r2SCAN run on monoclinic Fe4AlGe in C2/m finished: D_calc = 7.20 g/cm^3, signed distance to the hull of all other phases (positive above) = 39 meV per atom, cohesive energy per atom = 4.46 eV atom⁻¹, total DOS at the Fermi energy = 0.42 per eV per atom
r2SCAN run on zircon-type scandium arsenate in I41/amd finished: D_calc = 4.41 g/cm^3, signed distance to the hull of all other phases (positive above) = -117 meV per atom, cohesive energy per atom = 5.51 eV atom⁻¹
PBEsol run on rhombohedral Ti2VMo2 in R-3m finished: D_calc = 7.51 g/cm^3, signed distance to the hull of all other phases (positive above) = 34 meV per atom, total DOS at the Fermi energy = 1.35 per eV per atom
r2SCAN run on cubic U3Pt3Sb4 in I-43d finished: D_calc = 12.68 g/cm^3, signed distance to the hull of all other phases (positive above) = -113 meV per atom, cohesive energy per atom = 5.24 eV atom⁻¹
r²SCAN+rVV10 run on alpha-Ti in P63/mmc finished: D_calc = 4.63 g/cm^3, cohesive energy per atom = 4.90 eV atom⁻¹, total DOS at the Fermi energy = 0.803 per eV per atom; vs observed: density 4.5 g/cm³ (298 K), cohesive energy 4.855 eV per atom (sublimation energy)
r²SCAN+rVV10 run on orthorhombic Zr2CuGe4 in Amm2 finished: D_calc = 7.34 g/cm^3, signed distance to the hull of all other phases (positive above) = 230 meV per atom, cohesive energy per atom = 4.98 eV atom⁻¹, total DOS at the Fermi energy = 0.42 per eV per atom
r²SCAN+rVV10 run on rhombohedral GaGeSe in R-3m finished: D_calc = 5.09 g/cm^3, signed distance to the hull of all other phases (positive above) = 8 meV per atom, cohesive energy per atom = 3.71 eV atom⁻¹
r2SCAN run on Na3W4O12 in Im-3 finished: D_calc = 7.33 g/cm^3, signed distance to the hull of all other phases (positive above) = -2 meV per atom, cohesive energy per atom = 5.97 eV atom⁻¹, total DOS at the Fermi energy = 0.17 per eV per atom